DFT results

crystal & space group & system & method & remark & result & experiment \\
\hline
FeIr$_2$Al$_3$ & P4/mmm & - & DFT-PBEsol & - & Debye temperature from elastic constants 492.5 K & - \\
Mo$_4$MnGaSe$_8$ & F$\bar{4}$3m & -1% biaxial strain in the (111) plane & CHGNet 0.3.0 (machine-learned potential) & - & average volume per atom 20.4 Å^3/atom & - \\
Pb$_3$HgSe$_4$ & P1 & - & DFT-PBEsol & - & ΔE$_f$ -0.41 eV per atom & - \\
ZrTiSiGe & Pmmm & - & DFT-r2SCAN & - & average volume per atom 17.1 Å^3/atom & - \\
Mg$_2$SnTe$_4$ & I$\bar{4}$2m & - & DFT-PBEsol & - & average volume per atom 34.9 Å^3/atom & - \\
rhombohedral tungsten disulphide & - & +1.5% shear strain between [1-100] and [11-20] & TASK & - & calculated direct gap E$_g$,dir 2.155 eV & unstrained WS2 (3R, R3m): smallest direct gap = 2.06 eV (77 K, A exciton transition energy, exciton binding not added) \\
Sr4Au3Sb & I4/mmm & +2% biaxial strain in the (001) plane, other dimensions held & r²SCAN+SOC & - & D(E) averaged from about 0.2 eV below to about 0.2 eV above E$_F$ 0.474 states/eV per atom; elastic strain energy 6.898 meV atom⁻¹; mean in-plane stress (negative in compression) 1.846 GPa & - \\
MnFe$_2$Ni$_8$ & C2/m & +2.4% uniaxial strain along [100] & DFT-PBEsol & - & first-shell Fe bond distance (max.) 2.545 Å; avg. transverse strain ε$_T$ -0.739 % & - \\
Mg3La3Pt2Li & P-62m & - & PET-OMat-S (machine-learned potential) & - & average volume per atom 24.6 Å^3/atom & - \\
AgHg$_2$InS$_4$ & Cm & - & DFT-PBEsol & - & average volume per atom 24.7 Å^3/atom & - \\
Sr2ZnF6 & I4/mmm & - & SevenNet-l3i5 (machine-learned potential) & - & lowest zone-center optical phonon frequency (negative if imaginary) -31.08 cm-1 & - \\
Nb$_8$Al & I4/mmm & on the lattice of Nb8In & DFT-r2SCAN & - & bulk modulus B 146 GPa & - \\
LaIrCoSi$_2$ & I$\bar{4}$m2 & - & DFT (LDA) & - & average volume per atom 16.2 Å^3/atom & - \\
Ti$_3$PtS$_8$ & R$\bar{3}$m & at 3 GPa & HSE12s & - & calculated energy gap 0.67 eV & - \\
V$_2$Nb$_2$O$_7$ & C2/m & - & PBEsol+DMFT & doubtful: differences from other cells or methods may come from unequal k-meshes, smearings or other settings & calculated energy gap 2.11 eV & - \\
In2Sn & Fm-3m & - & DFT-r2SCAN & doubtful: differences from other cells or methods may come from unequal k-meshes, smearings or other settings & lowest zone-center optical phonon frequency (negative if imaginary) 88.84 cm-1 & - \\
MgHg2Be2S5 & I-4m2 & - & revTPSS & - & calculated direct gap E$_g$,dir 1.447 eV & - \\
Be$_2$BO$_3$H & R$\bar{3}$c & -1.5% biaxial strain in the (0001) plane & DFT-PBEsol & - & hole effective mass (harmonic mean over directions) 1.422 m_0; elastic strain energy 5.837 meV atom⁻¹; mean in-plane stress (negative in compression) -6.409 GPa & - \\
LiCa$_2$AgP$_2$ & P$\bar{6}$m2 & - & DFT-HSE06 & - & calculated energy gap 1.18 eV & - \\
B$_2$Al$_2$NP$_3$ & P3m1 & +1% uniaxial strain along [11-20] & r²SCAN-L & - & D(E) averaged from about 0.2 eV below to about 0.2 eV above E$_F$ 0.031 states/eV per atom & - \\
SrCaSnO4 & Cmcm & - & evGW0@PBEsol & - & calculated direct gap E$_g$,dir 4.916 eV & - \\
RuCu$_3$Al$_6$ & P3m1 & - & AM05 & - & D(E) averaged from about 0.2 eV below to about 0.2 eV above E$_F$ 0.205 states/eV per atom & - \\
PtTi & R$\bar{3}$m & - & LDA (VWN) & doubtful: it includes the strain energy of another functional's geometry & E − E(P213) 202.9 meV atom⁻¹ & - \\
Ti3Sn5 & Pmmm & on the lattice of Ti3In5 & AM05 & - & D(E) averaged from about 0.2 eV below to about 0.2 eV above E$_F$ 0.871 states/eV per atom & - \\
Au2HgSiSSe3 & Cm & - & DFT-r2SCAN & doubtful: it relaxed to a cell whose proportions differ from the given one's by over 8% & calculated energy gap 0.82 eV & - \\
TaIr$_3$ & I4/mmm & - & rev-vdW-DF2 & doubtful: it includes the strain energy of another functional's geometry & E − E(Pm$\bar{3}$m) 71.50 meV atom⁻¹ & - \\
PdPt$_4$Ni$_3$ & I4/mmm & - & PET-OMat-S (machine-learned potential) & - & average volume per atom 13.9 Å^3/atom & - \\
Hg$_3$Zn$_2$S$_5$ & R3m & - & Stillinger-Weber (force field) & - & bulk modulus B 83 GPa & - \\
Ti$_4$CrN$_4$ & I4/m & +3.6% biaxial strain in the (001) plane & DFT (LDA) & - & net spin moment 0.20 μB/atom & - \\
Ta$_6$W$_5$Nb & Immm & -0.5% biaxial strain in the (001) plane & HISS & - & average volume per atom 16.8 Å^3/atom & - \\
LaPt$_2$Si$_2$ & I4/mmm & - & DFT-PBEsol & - & ΔE$_f$ -1.07 eV per atom & - \\
Ga$_3$Al$_5$PAs$_7$ & Pm & - & MACE-MPA-0 (machine-learned potential) & - & average volume per atom 23.2 Å^3/atom & - \\